Calculated properties

1. dissociation of adsorbed cyclo[CCHCH(O)CHCH] into cyclo[CCCH(O)CHCH]* and H* on Ru(10-11): optB88-vdW//rev-vdW-DF2 (remark: the same calculation in rev-vdW-DF2 missed its lab check) activation barrier from the adsorbed reactant 0.96 eV
2. splitting of surface-bound HCOOH into surface-bound CHOH and one O adatom on Mo(110) with C6H5C2H5 preadsorbed at an areal density of 1.7 nm⁻², 1.75 nm² cell, PhEt: ethylbenzene: optB88-vdW//rev-vdW-DF2 (remark: the same calculation in rev-vdW-DF2 missed its lab check on clean surfaces' barriers; the search may have missed a lower arrangement of the layer) activation barrier from the adsorbed reactant 0.53 eV, reverse activation barrier from the separately adsorbed products 1.55 eV